DFT results

## Ca₅Nb₄O₁₅ in P-3m1, #164
HSE06 results
computed minimum direct band gap: 4.12 eV
computed band gap with SOC: 4.01 eV